SrNiCu2 [R-3m], (10-10) surface, 5.9 Å film / r2SCAN+rVV10 / vacuum work function: 3.51 eV
Zr5C4N [No. 71], (001) surface plane, film thickness 16.4 Å / BEEF-vdW / vacuum work function: 3.45 eV
Ta2W3Mo2, (10-11) film, about 11 Å thick (on the ordered crystal's own axes), with Al for the outermost Ta / GGA-PBEsol / vacuum work function: 4.40 eV
RbCo2Se2 [I4/mmm], (101) surface, 7.4 Å film / GGA-PBEsol / vacuum work function: 3.44 eV
TiOCl [No. 59], 2D sheet, 1L / DFT-LDA / vacuum work function: 5.47 eV
Sr3PdSn3Bi2, (10-10) film, about 14 Å thick (on the ordered crystal's own axes) / GGA-PBEsol / vacuum work function: 3.02 eV
V3Mo3Al [No. 2], (100) surface plane, film thickness 10.2 Å / r2SCAN meta-GGA / vacuum work function: 4.33 eV
YIrGe [No. 62], (010) surface plane, film thickness 6.4 Å / HSE06 hybrid DFT / vacuum work function: 3.92 eV
TaZn3 [No. 194], (0001) surface plane, film thickness 11.1 Å / optB86b-vdW / vacuum work function: 4.40 eV
RhBi4 [P4/nbm], (110) surface, 13.3 Å film / r2SCAN meta-GGA / vacuum work function: 4.00 eV
Sr2Ag2Ge, (010) film, about 12 Å thick (on the ordered crystal's own axes) / r2SCAN meta-GGA / vacuum work function: 2.98 eV
LaNi2GeN [No. 63], (100) surface plane, film thickness 5.5 Å / r2SCAN meta-GGA / vacuum work function: 3.88 eV